Simulation summary

1. Cd2ZnTe3 (space group Imm2), (010) surface, 6.7 Å film: RPBE ionization energy 5.07 eV
2. β-Ga2O3, (100) facet, 12.1 Å film: HSE06@PBE ionization energy 8.40 eV
3. WSSe (space group Imm2), sheet, 2 layers: rev-vdW-DF2 ionization energy 5.26 eV
4. GeSb2STe3 (space group R3m), sheet, 1 layer: rev-vdW-DF2 (remark: doubtful) ionization energy 5.42 eV